With DFT (r2SCAN), we obtain for RbP3C5 (space group Amm2) an average DOS within approximately ±0.2 eV of the Fermi level of 0.089 states/eV per atom.